Mg segregated to the Σ11 (113)[1-10] symmetric tilt GB in face-centred cubic Rh, solute coverage 1.19 atoms/nm² by r2SCAN (remark: this method missed its lab check) -> segregation energy at the most stable site, relative to the most stable site in bulk Rh (negative = bound) -0.20 eV
Mg diffusion along the Rh(111)/Ti-terminated TiN(111) coincidence interface, domain-matched at 16:13 surface unit cells, 13.9° twist, TiN carrying strains of -0.4% and -0.4% by RPBE (remark: the same calculation in r2SCAN missed its lab check; an idealized interface; metastable, as the host can rebuild around the defect) -> segregation energy, E_seg, with respect to the most stable bulk site in Rh (negative for attraction) -0.14 eV